Relaxed structures from a DFT study of Ag on Si's site at the 90° Shockley partial in Si (Fd-3m)

They can include metastable forms and reference structures, such as a clean host or a free molecule. Learned potentials proposed many of the starting structures, and made any amorphous part.

The defect in the dipole's cell (AgSi575, net moment 1 μB), relaxed in r2SCAN:
576
Lattice="18.8602 -18.9094 0.0129 21.0645 18.9094 -0.0214 0 0 15.3992" pbc="T T T"
Si 19.636 -16.15 0.026
Si 21.825 -15.35 0.024
Si 15.065 -12.992 0.023
Si 21.734 -12.994 0.016
Si 17.289 -12.201 0.022
Si 23.918 -12.168 0.013
Si 10.55 -9.863 0.02
Si 17.26 -9.835 0.015
Si 23.892 -9.828 0.007
Si 19.487 -9.052 0.012
Si 19.52 -6.69 0.01
Si 28.323 -5.964 0.011
Si 8.258 -5.882 0.013
Si 15.071 -5.894 0.006
Si 21.748 -5.902 0.005
Si 28.351 -3.63 0.003
Si 34.757 -3.566 0.047
Si 8.183 -3.509 0.003
Si 15.17 -3.528 0.004
Si 21.856 -3.542 0.003
Si 3.674 -2.758 0.028
Si 17.444 -2.754 0.002
Si 17.745 -0.405 0.01
Si 36.597 -0.407 0.039
Si 1.078 0.397 0.042
Si 20.264 2.75 0.003
Si 7.34 2.79 0.004
Si 33.989 2.751 0.008
Si 13.746 2.895 0.016
Si 29.344 3.428 0.036
Si 22.515 3.544 0
Si 15.956 3.607 0.006
Si 36.22 3.551 0.012
Si 29.367 5.827 0.018
Si 16.016 5.942 0.009
Si 22.62 5.903 0.002
Si 31.613 6.645 0.006
Si 18.226 6.715 0.003
Si 24.865 6.677 0.003
Si 24.893 9.045 0.005
Si 11.641 9.062 -0.012
Si 18.245 9.062 0.009
Si 13.846 9.829 0.025
Si 27.128 9.828 0.015
Si 20.454 9.852 0.002
Si 20.417 12.209 0.005
Si 27.102 12.204 0.006
Si 15.996 12.984 0.017
Si 22.627 12.995 0.002
Si 22.53 15.354 0.005
Si 18.073 16.148 0.02
Si 30.553 -2.905 0.106
Si 3.344 -0.399 0.088
Si 7.629 0.427 0.076
Si 13.816 12.165 0.057
Si 13.351 0.613 0.263
Si 31.108 -0.673 0.424
Si 11.137 0.617 1.256
Si 11.72 -3.423 1.808
Si 27.691 -0.451 1.849
Ag 33.119 -0.463 1.835
Si 10.579 2.868 1.761
Si 18.421 -12.988 1.943
Si 25.022 -12.962 1.924
Si 13.901 -12.246 1.948
Si 20.629 -12.198 1.939
Si 13.896 -9.856 1.935
Si 20.597 -9.841 1.934
Si 27.184 -9.824 1.905
Si 16.135 -9.057 1.942
Si 29.403 -9.101 1.924
Si 9.431 -9.039 1.946
Si 22.805 -9.043 1.933
Si 29.393 -6.781 1.928
Si 16.169 -6.682 1.942
Si 22.835 -6.692 1.929
Si 9.434 -6.635 1.933
Si 18.416 -5.904 1.936
Si 25.052 -5.912 1.92
Si 11.687 -5.822 1.872
Si 25.147 -3.559 1.917
Si 18.522 -3.54 1.937
Si 27.371 -2.801 1.942
Si 14.058 -2.699 1.908
Si 20.773 -2.749 1.924
Si 21.057 -0.398 1.906
Si 23.333 0.389 1.85
Si 37.696 0.403 1.936
Si 23.628 2.739 1.911
Si 4.073 2.76 1.939
Si 16.969 2.757 1.934
Si 19.196 3.549 1.93
Si 25.923 3.487 1.904
Si 6.225 3.606 1.908
Si 12.713 3.73 1.921
Si 32.728 5.812 1.936
Si 19.298 5.905 1.928
Si 25.993 5.865 1.915
Si 12.735 6.038 1.929
Si 14.95 6.741 1.933
Si 21.523 6.699 1.926
Si 8.341 6.764 1.862
Si 28.268 9.028 1.938
Si 14.952 9.07 1.944
Si 21.554 9.059 1.929
Si 23.78 9.846 1.927
Si 17.149 9.856 1.932
Si 17.11 12.203 1.936
Si 23.753 12.211 1.93
Si 19.305 12.993 1.931
Si 25.977 13.009 1.931
Si 19.202 15.344 1.932
Si 21.39 16.144 1.927
Si 21.071 18.503 1.93
Si 16.318 -16.144 1.953
Si 18.521 -15.345 1.951
Si 31.583 -6.004 2.015
Si 4.83 -3.534 1.956
Si 33.702 -2.879 2.032
Si 7.054 -2.706 1.961
Si 14.532 -0.372 2.008
Si 4.475 0.413 2.008
Si 16.75 0.403 1.957
Si 30.422 2.634 2.01
Si 32.756 3.401 1.952
Si 28.255 6.627 1.955
Si 31.539 -3.67 2.074
Si 6.789 -0.339 2.111
Si 29.944 0.298 2.26
Si 11.234 -0.341 3.465
Si 26.562 0.362 3.734
Si 9.468 3.681 3.696
Si 26.087 -9.075 3.837
Si 26.089 -6.748 3.846
Si 12.792 -6.628 3.827
Si 21.854 -3.547 3.844
Si 24.083 -2.758 3.837
Si 10.658 -2.647 3.756
Si 24.329 -0.407 3.799
Si 34.416 0.31 3.758
Si 34.015 2.672 3.846
Si 13.687 2.783 3.826
Si 20.276 2.751 3.85
Si 22.528 3.541 3.836
Si 22.631 5.905 3.844
Si 9.45 6.006 3.764
Si 24.878 6.682 3.838
Si 24.91 9.059 3.845
Si 27.145 12.253 3.85
Si 19.644 -16.146 3.877
Si 21.83 -15.343 3.875
Si 15.07 -13.008 3.866
Si 21.732 -12.993 3.865
Si 17.292 -12.21 3.867
Si 23.925 -12.197 3.858
Si 10.547 -9.865 3.868
Si 23.888 -9.854 3.855
Si 17.265 -9.845 3.862
Si 19.489 -9.058 3.859
Si 12.777 -9.028 3.851
Si 19.523 -6.698 3.855
Si 28.304 -6.051 3.852
Si 15.055 -5.867 3.864
Si 21.748 -5.903 3.852
Si 8.32 -5.802 3.867
Si 28.322 -3.746 3.861
Si 34.818 -3.62 3.918
Si 15.128 -3.49 3.869
Si 8.308 -3.387 3.858
Si 3.651 -2.766 3.872
Si 17.423 -2.741 3.863
Si 3.328 -0.405 3.876
Si 17.727 -0.391 3.917
Si 36.664 -0.413 3.868
Si 1.093 0.403 3.857
Si 13.432 0.426 3.9
Si 20 0.398 3.863
Si 27.002 2.695 3.859
Si 7.294 2.892 3.859
Si 36.22 3.534 3.85
Si 15.903 3.555 3.855
Si 29.364 5.812 3.906
Si 15.993 5.908 3.857
Si 31.61 6.642 3.861
Si 18.208 6.692 3.851
Si 11.643 6.771 3.851
Si 18.235 9.044 3.852
Si 11.637 9.091 3.857
Si 13.854 9.821 3.875
Si 20.444 9.84 3.854
Si 27.15 9.86 3.854
Si 13.838 12.147 3.904
Si 20.41 12.196 3.855
Si 16.024 12.947 3.881
Si 22.617 12.986 3.853
Si 22.515 15.343 3.852
Si 18.115 16.139 3.866
Si 30.454 -2.891 4.021
Si 29.342 3.407 3.956
Si 7.702 0.602 4.127
Si 29.948 -0.633 4.5
Si 9.906 0.606 5.127
Si 27.721 -0.611 5.496
Si 10.445 2.85 5.629
Si 11.708 -3.432 5.741
Si 33.473 -0.422 5.738
Si 23.318 0.403 5.746
Si 8.356 6.746 5.714
Si 16.311 -16.152 5.803
Si 18.514 -15.351 5.803
Si 18.417 -12.993 5.796
Si 25.022 -12.946 5.797
Si 13.942 -12.205 5.788
Si 20.625 -12.204 5.792
Si 13.916 -9.829 5.773
Si 20.589 -9.849 5.787
Si 27.194 -9.831 5.758
Si 22.797 -9.058 5.779
Si 29.4 -9.068 5.793
Si 9.428 -9.043 5.792
Si 16.151 -9.045 5.784
Si 16.181 -6.678 5.778
Si 22.818 -6.711 5.779
Si 29.399 -6.746 5.798
Si 9.431 -6.642 5.789
Si 31.604 -6.003 5.841
Si 18.426 -5.903 5.779
Si 25.029 -5.941 5.77
Si 11.679 -5.829 5.766
Si 4.815 -3.551 5.787
Si 25.091 -3.604 5.77
Si 18.535 -3.544 5.775
Si 27.3 -2.89 5.758
Si 33.715 -2.79 5.816
Si 7.024 -2.708 5.775
Si 14.018 -2.693 5.817
Si 20.786 -2.749 5.771
Si 21.075 -0.399 5.775
Si 4.314 0.407 5.83
Si 16.593 0.409 5.841
Si 37.758 0.405 5.772
Si 4.077 2.772 5.788
Si 16.957 2.751 5.781
Si 23.607 2.753 5.769
Si 19.192 3.542 5.772
Si 25.883 3.524 5.763
Si 32.87 3.502 5.783
Si 6.235 3.628 5.803
Si 12.659 3.582 5.754
Si 12.703 5.927 5.761
Si 19.296 5.902 5.775
Si 25.976 5.891 5.771
Si 32.788 5.879 5.776
Si 14.915 6.696 5.782
Si 21.524 6.689 5.77
Si 28.232 6.66 5.799
Si 14.936 9.036 5.796
Si 21.554 9.05 5.775
Si 28.258 9.048 5.784
Si 17.145 9.812 5.784
Si 23.78 9.834 5.773
Si 17.124 12.152 5.791
Si 23.748 12.199 5.774
Si 19.309 12.982 5.786
Si 25.969 12.994 5.774
Si 19.219 15.337 5.788
Si 21.406 16.144 5.785
Si 21.14 18.511 5.783
Si 31.589 -3.68 5.89
Si 6.523 -0.374 5.886
Si 14.269 -0.333 5.945
Si 30.646 2.671 5.872
Si 31.273 0.365 6.14
Si 9.809 -0.373 7.314
Si 26.77 0.332 7.504
Si 10.405 -2.68 7.6
Si 24.451 -0.409 7.62
Si 34.529 0.371 7.639
Si 9.463 3.673 7.589
Si 9.441 5.995 7.641
Si 19.646 -16.147 7.73
Si 21.832 -15.346 7.727
Si 15.073 -12.993 7.72
Si 21.74 -12.989 7.717
Si 17.294 -12.199 7.721
Si 23.924 -12.161 7.713
Si 10.549 -9.862 7.716
Si 17.263 -9.834 7.715
Si 23.899 -9.82 7.707
Si 12.785 -9.05 7.699
Si 19.488 -9.05 7.712
Si 26.106 -9.04 7.682
Si 12.814 -6.664 7.676
Si 19.519 -6.689 7.709
Si 26.127 -6.7 7.694
Si 8.255 -5.88 7.713
Si 15.07 -5.893 7.705
Si 21.747 -5.9 7.704
Si 28.339 -5.934 7.715
Si 28.384 -3.589 7.718
Si 34.81 -3.637 7.712
Si 8.181 -3.508 7.704
Si 15.169 -3.527 7.703
Si 21.851 -3.541 7.702
Si 3.679 -2.758 7.731
Si 17.444 -2.753 7.7
Si 24.085 -2.751 7.69
Si 17.746 -0.404 7.706
Si 36.736 -0.411 7.699
Si 19.986 0.4 7.683
Si 27.027 2.692 7.652
Si 34.021 2.705 7.719
Si 7.338 2.789 7.705
Si 20.263 2.751 7.7
Si 13.746 2.894 7.715
Si 29.337 3.431 7.725
Si 22.514 3.544 7.695
Si 15.956 3.605 7.704
Si 36.228 3.552 7.714
Si 29.364 5.829 7.711
Si 16.017 5.94 7.706
Si 22.618 5.903 7.7
Si 31.61 6.646 7.696
Si 11.646 6.736 7.681
Si 18.228 6.71 7.704
Si 24.863 6.677 7.7
Si 24.891 9.045 7.703
Si 11.643 9.057 7.688
Si 18.249 9.056 7.712
Si 13.849 9.82 7.723
Si 20.457 9.846 7.704
Si 27.126 9.829 7.711
Si 20.424 12.201 7.709
Si 27.1 12.205 7.704
Si 16.022 12.938 7.703
Si 22.632 12.992 7.705
Si 22.537 15.35 7.708
Si 18.106 16.132 7.708
Si 30.597 -2.86 7.84
Si 3.363 -0.398 7.8
Si 1.109 0.402 7.761
Si 7.623 0.426 7.779
Si 13.828 12.152 7.754
Si 13.351 0.612 7.962
Si 31.141 -0.614 8.322
Si 11.136 0.615 8.955
Si 33.33 -0.61 9.365
Si 11.72 -3.422 9.507
Si 27.595 -0.428 9.545
Si 23.32 0.391 9.548
Si 10.58 2.866 9.46
Si 18.423 -12.987 9.644
Si 25.023 -12.961 9.624
Si 13.896 -12.252 9.641
Si 20.63 -12.197 9.64
Si 13.892 -9.859 9.632
Si 20.597 -9.841 9.633
Si 27.185 -9.823 9.604
Si 16.132 -9.06 9.641
Si 29.403 -9.101 9.622
Si 9.429 -9.036 9.641
Si 22.805 -9.042 9.633
Si 29.399 -6.782 9.624
Si 16.166 -6.683 9.641
Si 22.833 -6.692 9.628
Si 9.434 -6.633 9.631
Si 18.413 -5.905 9.635
Si 25.048 -5.911 9.618
Si 11.686 -5.821 9.571
Si 25.137 -3.558 9.616
Si 18.517 -3.541 9.636
Si 33.744 -2.896 9.648
Si 27.353 -2.787 9.64
Si 14.059 -2.699 9.607
Si 20.768 -2.749 9.623
Si 21.049 -0.398 9.604
Si 37.718 0.406 9.645
Si 23.622 2.741 9.609
Si 4.075 2.76 9.643
Si 16.971 2.757 9.634
Si 32.731 3.391 9.626
Si 19.197 3.549 9.631
Si 25.914 3.49 9.601
Si 6.226 3.606 9.61
Si 12.714 3.728 9.62
Si 32.719 5.806 9.62
Si 19.298 5.905 9.632
Si 25.989 5.868 9.614
Si 12.736 6.034 9.629
Si 28.249 6.634 9.648
Si 14.952 6.735 9.632
Si 21.523 6.697 9.628
Si 8.341 6.764 9.561
Si 28.265 9.032 9.634
Si 14.956 9.062 9.643
Si 21.554 9.057 9.633
Si 17.152 9.849 9.637
Si 23.78 9.845 9.629
Si 17.116 12.192 9.643
Si 23.752 12.21 9.634
Si 19.308 12.988 9.633
Si 25.976 13.007 9.633
Si 19.208 15.339 9.633
Si 21.394 16.143 9.63
Si 21.085 18.502 9.644
Si 16.325 -16.144 9.653
Si 18.525 -15.343 9.653
Si 31.592 -6.019 9.713
Si 4.828 -3.535 9.661
Si 7.053 -2.706 9.664
Si 14.535 -0.371 9.708
Si 4.475 0.413 9.724
Si 16.754 0.403 9.657
Si 30.38 2.649 9.711
Si 31.573 -3.696 9.771
Si 6.789 -0.34 9.819
Si 29.789 0.341 9.952
Si 11.236 -0.341 11.164
Si 34.253 0.343 11.353
Si 26.51 0.369 11.449
Si 9.469 3.68 11.396
Si 26.086 -9.075 11.535
Si 12.776 -9.028 11.548
Si 26.088 -6.748 11.542
Si 12.792 -6.628 11.526
Si 28.302 -6.049 11.543
Si 28.323 -3.743 11.544
Si 21.845 -3.549 11.543
Si 24.07 -2.759 11.534
Si 10.659 -2.648 11.456
Si 24.294 -0.405 11.508
Si 36.556 -0.413 11.503
Si 33.982 2.707 11.523
Si 13.688 2.783 11.527
Si 22.529 3.539 11.54
Si 36.205 3.535 11.542
Si 22.631 5.903 11.546
Si 9.45 6.004 11.463
Si 31.604 6.645 11.549
Si 24.879 6.681 11.541
Si 11.643 6.769 11.549
Si 24.911 9.058 11.547
Si 19.641 -16.147 11.581
Si 21.828 -15.345 11.577
Si 15.062 -13.008 11.562
Si 21.73 -12.994 11.566
Si 17.286 -12.212 11.565
Si 23.923 -12.198 11.558
Si 10.545 -9.863 11.561
Si 23.887 -9.855 11.554
Si 17.261 -9.847 11.56
Si 19.486 -9.06 11.558
Si 19.52 -6.7 11.554
Si 15.055 -5.867 11.564
Si 21.743 -5.905 11.551
Si 8.322 -5.803 11.567
Si 34.804 -3.602 11.608
Si 15.129 -3.49 11.569
Si 8.309 -3.388 11.559
Si 3.646 -2.766 11.578
Si 17.423 -2.74 11.564
Si 3.316 -0.407 11.593
Si 17.729 -0.391 11.619
Si 1.073 0.4 11.582
Si 13.435 0.426 11.6
Si 20.003 0.398 11.567
Si 20.277 2.75 11.552
Si 26.982 2.698 11.561
Si 7.296 2.891 11.56
Si 15.905 3.555 11.555
Si 29.352 5.831 11.602
Si 15.994 5.907 11.559
Si 18.207 6.695 11.557
Si 18.232 9.048 11.562
Si 11.638 9.088 11.554
Si 13.857 9.809 11.573
Si 20.442 9.842 11.558
Si 27.15 9.858 11.555
Si 13.842 12.129 11.601
Si 20.405 12.199 11.562
Si 27.146 12.251 11.551
Si 16.013 12.964 11.574
Si 22.614 12.987 11.557
Si 22.507 15.344 11.559
Si 18.097 16.149 11.552
Si 30.459 -2.885 11.696
Si 29.313 3.435 11.65
Si 7.706 0.602 11.83
Si 29.88 -0.631 12.131
Si 9.91 0.607 12.827
Si 27.695 -0.626 13.186
Si 10.448 2.851 13.329
Si 11.71 -3.433 13.441
Si 27.287 -2.906 13.445
Si 33.378 -0.403 13.364
Si 8.355 6.744 13.412
Si 16.286 -16.153 13.498
Si 18.499 -15.36 13.5
Si 18.406 -13 13.495
Si 25.021 -12.947 13.496
Si 13.938 -12.203 13.487
Si 20.617 -12.211 13.491
Si 20.583 -9.854 13.486
Si 13.914 -9.827 13.473
Si 27.192 -9.834 13.455
Si 22.791 -9.064 13.478
Si 29.398 -9.072 13.488
Si 9.43 -9.046 13.492
Si 16.15 -9.046 13.483
Si 29.393 -6.752 13.49
Si 16.181 -6.678 13.478
Si 22.812 -6.717 13.476
Si 9.433 -6.645 13.489
Si 31.6 -6.014 13.528
Si 18.426 -5.904 13.479
Si 25.022 -5.949 13.467
Si 11.681 -5.83 13.465
Si 4.815 -3.552 13.488
Si 25.08 -3.613 13.462
Si 18.535 -3.545 13.476
Si 33.682 -2.765 13.505
Si 7.025 -2.709 13.476
Si 14.019 -2.693 13.518
Si 20.785 -2.75 13.474
Si 21.074 -0.4 13.486
Si 4.317 0.407 13.532
Si 16.594 0.409 13.543
Si 23.317 0.402 13.465
Si 37.619 0.39 13.466
Si 4.077 2.771 13.489
Si 16.958 2.751 13.483
Si 23.606 2.752 13.475
Si 19.193 3.541 13.474
Si 25.881 3.524 13.473
Si 32.843 3.527 13.47
Si 6.235 3.628 13.503
Si 12.661 3.584 13.454
Si 12.704 5.929 13.461
Si 19.296 5.901 13.477
Si 25.976 5.891 13.476
Si 32.777 5.896 13.47
Si 14.916 6.697 13.484
Si 21.525 6.689 13.472
Si 28.232 6.663 13.506
Si 14.934 9.037 13.5
Si 21.554 9.05 13.477
Si 28.259 9.049 13.487
Si 17.136 9.834 13.489
Si 23.78 9.834 13.474
Si 17.103 12.183 13.498
Si 23.748 12.199 13.475
Si 19.293 12.997 13.486
Si 25.97 12.992 13.475
Si 19.191 15.356 13.49
Si 21.385 16.149 13.487
Si 21.054 18.507 13.483
Si 31.574 -3.696 13.566
Si 6.526 -0.375 13.588
Si 14.27 -0.332 13.646
Si 30.617 2.703 13.551
Si 31.186 0.392 13.728
Si 9.814 -0.373 15.013
Si 26.81 0.321 15.219
Si 10.407 -2.681 15.299
Si 24.475 -0.413 15.331
Si 34.365 0.421 15.291
Si 9.465 3.675 15.288
Si 9.441 5.997 15.34
Si 26.098 -9.053 15.381
Si 12.786 -9.05 15.401
Si 12.815 -6.664 15.377
Si 26.114 -6.718 15.392
Si 24.093 -2.754 15.39
Si 19.985 0.399 15.389
Si 27.037 2.686 15.357
Si 11.646 6.74 15.381
